Computed values

crystal	symmetry	case	method	remark	result	experiment
GaNbO4	Pnc2, No. 30	-	DFT (PBEsol)	doubtful	electron effective mass 1.48 m_e	-
ZnSc2GeN4	Pm, No. 6	-	PET-MAD-S 1.6 (machine-learned potential)	-	volume 13 Å³/atom	-
Ta2NbGeSi5	C2, No. 5	-	PET-OMat-S (machine-learned potential)	without LO-TO splitting	highest zone-center phonon 390 cm-1	-
zinc-blende BeO	-	(110) biaxial strain, ε = +2%	DD-RSH-CAM	-	theoretical band gap 10.7 eV	unstrained BeO (P63mc): band gap = 10.6 eV